1. rhombohedral GaLaO3 [R-3c, rhombohedral], vanadium-on-La substitution, 1-in-6 replacement: PBEsol lattice constant a 5.451 Å, lattice constant c 13.41 Å, mean distance from the doped site to its 3 nearest neighbours 2.080 Å, change in volume per atom -1.526 %